Simulation summary

Task: estimate the r²SCAN+rVV10 result for InAsSe (space group No. 62).
Answer: formation energy per atom -0.4 eV/atom

Q: What does DFT (r2SCAN) give for TcCo<sub>4</sub>Sn<sub>6</sub> (space group No. 121)?
A: The formation energy per atom is 0.2 eV/atom.

Task: estimate the r²SCAN+U result for orthorhombic CrVO<sub>4</sub> (space group No. 63).
Answer: calculated lowest direct bandgap 2.68 eV

Q: What does hybrid DFT (HSE06) give for Cd<sub>6</sub>MnO<sub>8</sub> (space group No. 225)?
A: The calculated lowest direct bandgap is 1.70 eV, the density is 7.19 g/cc and the energy relative to competing phases is 11 meV/atom.

Q: What does PET-OMat corrected by r²SCAN, by classical dynamics give for NiGeO<sub>3</sub> (space group No. 148)?
A: The average linear CTE (300–1200 K, MD with a DFT-corrected MLIP) is 10.2 ppm/K.

Q: What does DFT (r2SCAN) give for Tl<sub>2</sub>MoCl<sub>6</sub> (space group No. 139)?
A: The calculated band gap is 0.1 eV.

Q: What does r²SCAN+DMFT at 600 K with a fixed double counting, paramagnetic give for Nd3Ni2Al5 (space group Immm) (double counting: fixed, bands: r2scan, kelvin: 600) (remark: 4f levels left out; 4f moments left out)?
A: The E<sub>g</sub> (DMFT, paramagnetic) is 0.0 eV, the effective mass enhancement from dynamical mean-field theory is 1.04, the linear specific-heat coefficient γ (DMFT, per f.u.) is 17.5 mJ/(mol K²), the maximum persistent local magnetic moment along one axis in the paramagnetic state (DMFT) is 0.03 μ_B and the largest equal-time local moment along one axis in DMFT is 0.97 μ_B.

Task: estimate the r²SCAN+U result for MgNi4O8 (space group R-3m).
Answer: modulus of rigidity (G) 76 GPa and E 191 GPa